matsubaraite (Sr$_{4}$Ti$_{5}$Si$_{4}$O$_{22}$) (space group C2/m) / HSE / calculated energy gap 3.6 eV